HfPd<sub>2</sub>(110) (#139) (slab thickness = 4.8 Å) was studied in DFT-PBE, where its mean density of states in a window of roughly ±0.2 eV centred on E<sub>F</sub> equals 0.631 states/eV per atom.
ordered W<sub>0.2</sub>Mo<sub>0.8</sub>(010) (#69) (slab thickness = 8.9 Å) was studied in DFT-PBEsol, where its mean density of states in a window of roughly ±0.2 eV centred on E<sub>F</sub> equals 0.915 states/eV per atom.